HSE06 (relaxed in HSE06) predicts that an interstitial O2 molecule in amorphous In-Ga-Zn oxide (In:Ga:Zn = 2:1:1) (at a site beside a void where it rests at charge 0 as a triplet O2 molecule, with O bonded to In at 2.54 Å, In at 2.57 Å, and O bonded to no metal, Fermi level at the conduction band minimum, against O2 gas) (remark: a learned potential made the glass; not checked against measurements, and a related check on crystals missed; without dispersion; one site in one model; includes a lasting rearrangement of the glass) has a formation energy (charge -2) of 0.02 eV. r2SCAN+rVV10//rev-vdW-DF2 predicts that Mo((CH3)3CN) adsorbed on Mo(110) precovered with 10.7 O per nm² (1.12 nm² cell) (remark: the same calculation in rev-vdW-DF2 missed its lab check on clean surfaces; the layer rearranges into a higher form than its reference, and a lower one may exist; the layer has a lower arrangement that the search missed) has a formation energy (against Mo(s), CH4(g), NH3(g) and H2(g)) of 3.33 eV. RPBE//rev-vdW-DF2 gives CHC on Ru(10-11) (remark: the same calculation in rev-vdW-DF2 missed its lab check) a formation energy (against CH4(g) and H2(g)) of 2.25 eV. RPBE//rev-vdW-DF2 predicts that CH2CHCHC adsorbed on C49 TiSi2(021) with Si termination (a < c < b setting) (remark: the same calculation in rev-vdW-DF2 missed its lab check) has a formation energy (against CH4(g) and H2(g)) of 5.29 eV.